DFT results

| Crystal | Space group | Case | Method | Result | measured |
|---|---|---|---|---|---|
| Au2AlAsSe4 | I-4, No. 82 | - | HSE | theoretical min. direct gap 1.429 eV; hole conductivity effective mass (directional harmonic mean) 0.476 m0 | - |
| Ag2ScAlO4 | P2/m | - | TASK | theoretical min. direct gap 2.845 eV | - |
| α-KrF2 | - | - | HSE06+D3(BJ) | theoretical min. direct gap 5.210 eV | - |
| C8H20Cl4Se2Sn | P2_1/c, No. 14 | - | HSE06+D3(BJ) | theoretical min. direct gap 3.715 eV; hole conductivity effective mass (directional harmonic mean) 3.009 m0 | - |
| triclinic tetrathiafulvalene (C6H4S4) | - | under 1 GPa | GW (G0W0@r2SCAN) | theoretical min. direct gap 3.412 eV | - |
| Bi2S3 | P31c | -1.6% biaxial strain in the (0001) plane | MN12-SX | theoretical min. direct gap 1.694 eV | Bi2S3 (Pnma): smallest direct gap 1.7 eV (electrodeposited film) |
| C8H8Cl4 | P21/c | - | HSE06+D3 | theoretical min. direct gap 5.023 eV; hole conductivity effective mass (directional harmonic mean) 1.899 m0 | - |
| GaVO4 | P2/c | on the lattice of GaTaO4 | RS-DDH | theoretical min. direct gap 2.580 eV; 50th-percentile optical transition energy 5.537 eV | - |
| Ca3N2 | P6_3/mmc, No. 194 | - | GLLB-SC | theoretical min. direct gap 2.990 eV | Ca3N2 (α, anti-bixbyite, Ia-3): band gap 1.55 eV |
| Ba2BiBr | R-3m | - | HSE | theoretical min. direct gap 1.585 eV | - |
| Li2GeBr4 | I4/mmm, No. 139 | - | BEEF-vdW | theoretical min. direct gap 1.637 eV | - |
| K2O | R-3m | - | TASK | theoretical min. direct gap 4.526 eV | - |
| W2SSe2Te | P3m1 | +1.6% biaxial strain in the (0001) plane | rev-vdW-DF2 | theoretical min. direct gap 0.609 eV | - |
| In3Ga4AlP8 | Pm, No. 6 | - | DFT-LDA | theoretical min. direct gap 0.958 eV | - |
| LaNa2BiS4 | P-1 | -2% uniaxial strain along [001] | HSE | theoretical min. direct gap 3.418 eV | - |
| Sn2Pb2SSe3 | P3m1, No. 156 | - | M05-2X | theoretical min. direct gap 3.397 eV | - |